Sr2Pt9Al16 (Immm) by r2SCAN meta-GGA -> interband ε2 (3 eV) 11, interband ε2 (5 eV) 7.3